| Crystal | Theory | Remark | ΔE_seg (reference: same defect in bulk TaN, negative = segregation favored) [eV] |
|---|---|---|---|
| diffusion of the Ta vacancy along the Σ13 (31-40) twin boundary in WC-type TaN | PBEsol | not checked against measurements | -0.91 |